Calculated properties

K4PbO3 (P-1)
functional: HSE06
theoretical bandgap: 3.20 eV